DFT results

## Hg2AsI (space group R3m)
DFT (PBEsol) results
lattice parameter a: 4.501 Å
unit cell dimension c: 22.86 Å

## beta-Ge3N4, neutral point defect Vac_Ge, 28-site supercell
DFT (PBEsol) results
remark: doubtful
maximum site-projected spin moment: 0.709 μB